{"compound": "GaBNSb", "space_group": "R3m", "method": "PET-OMat-S (machine-learned potential)", "remark": "doubtful: it includes the strain energy of another functional's geometry", "ΔEf [eV per atom]": 0.06}
{"compound": "Ba2Ir2N3F3", "space_group": "Fmm2", "method": "PBE", "ΔEf [eV per atom]": -1.29}
{"compound": "TiWNb2Co8", "space_group": "P3m1", "method": "PBEsol", "ΔEf [eV per atom]": -0.18}
{"compound": "Ge2SnTiO6", "space_group": "Pmm2", "method": "r2SCAN", "remark": "doubtful: it includes the strain energy of another functional's geometry", "ΔEf [eV per atom]": -1.80}
{"compound": "TiSiC2", "space_group": "P63mc", "method": "PET-MAD-S 1.6+D3(BJ) (machine-learned potential)", "ΔEf [eV per atom]": -0.26}
{"compound": "ZrSiO4", "space_group": "F-43m", "experiment": "ZrSiO4 (zircon, I41/amd): formation enthalpy -2034.2 kJ/mol (298.15 K)", "method": "MACE-MPA-0 (machine-learned potential)", "ΔEf [eV per atom]": -3.06}
{"compound": "ordered Hg0.5Mg0.5S", "space_group": "P63mc", "method": "WC", "ΔEf [eV per atom]": -0.81}
{"compound": "GeSc2Se2Te2", "space_group": "Imm2", "method": "r2SCAN", "ΔEf [eV per atom]": -1.12}